{"compound": "Y2TaS5", "space_group": "Pnma", "method": "r2SCAN+rVV10", "average volume per atom [A^3/atom]": 19.5}
{"compound": "Ti2Zn3Sn", "space_group": "P-62m", "method": "r2SCAN", "average volume per atom [A^3/atom]": 17.5}
{"compound": "AgCPt", "space_group": "P-3, trigonal", "method": "r2SCAN", "average volume per atom [A^3/atom]": 14.2}
{"compound": "Ga5Ge2Bi", "space_group": "Cm", "method": "r2SCAN", "average volume per atom [A^3/atom]": 25.4}
{"compound": "MoFe3Al6Si2", "space_group": "P4/nmm", "method": "r2SCAN", "average volume per atom [A^3/atom]": 13.0}
{"compound": "BaScCo3", "space_group": "P4/nmm", "method": "r2SCAN", "average volume per atom [A^3/atom]": 23.6}
{"compound": "Al2B", "space_group": "C2/m, monoclinic", "method": "r2SCAN", "average volume per atom [A^3/atom]": 12.7}
{"compound": "FeLi2O12P4", "space_group": "Pmna, orthorhombic", "method": "HSE06", "average volume per atom [A^3/atom]": 12.2}
{"compound": "CaCo5Mn2", "space_group": "R-3m, rhombohedral", "method": "r2SCAN", "average volume per atom [A^3/atom]": 15.1}
{"compound": "Be17V2", "space_group": "R-3m, rhombohedral", "method": "r2SCAN", "average volume per atom [A^3/atom]": 8.5}
{"compound": "Ge3W4", "space_group": "P21/m, monoclinic", "method": "r2SCAN", "average volume per atom [A^3/atom]": 18.8}
{"compound": "MnSiThZn", "space_group": "Cmcm, orthorhombic", "method": "r2SCAN", "average volume per atom [A^3/atom]": 19.2}